First-principles data

According to r2SCAN+SOC, ordered Ta0.5Nb0.5C in C2/m (C2/m configuration) has an electronic DOS in a window of about ±0.4 eV centered on the Fermi energy of 0.317 states/eV per atom.
At the SevenNet-0 (machine-learned potential) level, CuRhAl in Pmmm shows a ΔH_f of -0.32 eV atom⁻¹.